We ran PBEsol on the band of the symmetric N-C stretch of CH3 bonded to N (one mode per cell) at the reacting site before the step O-H* + O-SiMe2(NMe2)* → (O)2SiMe2* + HNMe2 (earlier: SiMe2(NMe2)2 binds at O-H and loses NMe2 as HNMe2) on OH-terminated amorphous SiO2 (4.1 OH nm⁻²) (lateral cell size 1.5 nm²) (remark: not checked against measurements; one small patch, and a learned potential made the glass) and found that its infrared band strength per cell for out-of-plane polarisation is 0.1 km/mol.
We ran rev-vdW-DF2 on the band of the antisymmetric C-H stretch of CH2 bonded to two C (one mode per cell) at the reacting site after the step Ru(chd)(CO)3 → Ru(chd)(CO)2* + CO (chd = 1,3-cyclohexadiene) on β-Si3N4(0001) (NH2: 6.0 nm⁻², NH: 6.0 nm⁻²) (lateral cell size 1.5 nm²) (remark: not checked against measurements; the product may have lower forms) and found that its infrared band strength per cell for out-of-plane polarisation is 11 km/mol.
When the band of the bend of OH bonded to three Hf (mixed with the twist of NH2 bonded to two Hf; the lower in wavenumber of 2 such; one mode per cell) at the reacting site after the step N-H* + HfCl4 → N-HfCl3* + HCl on aminated monoclinic HfO2(001) with 3.8 bridging NH2 and 3.8 bridging OH per square nanometre (lateral cell size 1.1 nm²) is calculated with rev-vdW-DF2 (remark: not checked against measurements; the product may have lower forms), the infrared band strength per cell for out-of-plane polarisation is 15 km/mol.
When the band of the Si-N stretch of NH2 bonded to Si (2 modes per cell) at the reacting site before the step N-H* + Hf(NEtMe)4 → N-Hf(NEtMe)3* + HNEtMe on (2×1)-reconstructed Si(100) surface with each dimer capped by one NH2 and one H and all NH2 on the same side of the row (lateral cell size 1.2 nm²) is calculated with r2SCAN+rVV10 (remark: not checked against measurements), the infrared band strength per cell for out-of-plane polarisation is 22 km/mol.